Simulation summary

## potassium lithium phosphide (K2LiP) (Cmcm)
r2SCAN meta-GGA results
mean atomic volume: 27 Å³ per atom

## Sb2S2Te (R-3m)
PBEsol+D3 results
remark: doubtful: it relaxed to a cell whose proportions differ from the given one's by over 8%
mean atomic volume: 26 Å³ per atom

## Cu3PtCo4O8 (R-3m)
PET-OMAD-S (machine-learned potential) results
mean atomic volume: 10 Å³ per atom

## Pt2AgGa (Fmmm)
r2SCAN meta-GGA results
mean atomic volume: 15 Å³ per atom

## Nb-W-Al compound NbW2Al (Immm)
PET-OMAD-S (machine-learned potential) results
remark: doubtful: it relaxed to a cell whose proportions differ from the given one's by over 8%
mean atomic volume: 16 Å³ per atom

## Sc6TeO12 (R-3)
MACE-MPA-0+D3(BJ) (machine-learned potential) results
mean atomic volume: 12 Å³ per atom

## BaMgAu2Al2 (P-3m1)
r2SCAN meta-GGA results
mean atomic volume: 23 Å³ per atom

## ScBiGa4Al2N8 (Pm)
MACE-MPA-0 (machine-learned potential) results
mean atomic volume: 13 Å³ per atom

## Mg-Y-Zn compound MgY2Zn4 (C2/m)
r2SCAN+D3(BJ)-ATM results
mean atomic volume: 20 Å³ per atom

## YSc2N3 (P21/m)
HSE06 hybrid DFT results
mean atomic volume: 12 Å³ per atom

## IrRh2 (I41/amd)
r2SCAN meta-GGA results
mean atomic volume: 14 Å³ per atom

## BaSrNi2Zn2Ge4 (C222)
GGA-PBEsol results
mean atomic volume: 19 Å³ per atom

## MoReS2Te2 (Cm)
rVV10 results
mean atomic volume: 22 Å³ per atom

## double perovskite Ba2MgMoO6
HSE06 hybrid DFT results
mean atomic volume: 13 Å³ per atom

## strontium scandium copper oxide (Sr2ScCuO6) (Fm-3m)
MS-PBEl results
mean atomic volume: 12 Å³ per atom

## Rb8K4AsP3 (Imm2)
HSE06 hybrid DFT results
mean atomic volume: 39 Å³ per atom

## LiH3SO (C2/m)
HSE06+D3 results
mean atomic volume: 11 Å³ per atom

## Fe-Pt-Ni compound FePt4Ni7 (P-1)
MACE-MPA-0 (machine-learned potential) results
mean atomic volume: 13 Å³ per atom

## Rh-Pt-Al compound RhPt2Al3 (P4/mmm)
PET-OMAD-S (machine-learned potential) results
mean atomic volume: 14 Å³ per atom

## Fe-Co-Ga compound FeCo4Ga5 (P4/mmm)
GGA-PBEsol results
mean atomic volume: 11 Å³ per atom

## AgGaOS (P21/c)
GGA-PBEsol results
mean atomic volume: 18 Å³ per atom

## yttrium palladium silicide (YPd2Si) (P63/mmc)
PET-MAD-S 1.6 (machine-learned potential) results
mean atomic volume: 18 Å³ per atom

## Li3Hg2In3SeS7 (P1)
GGA-PBEsol results
mean atomic volume: 24 Å³ per atom

## vanadium niobium oxide (VNbO4) (Cmm2)
PET-OMat-S (machine-learned potential) results
mean atomic volume: 12 Å³ per atom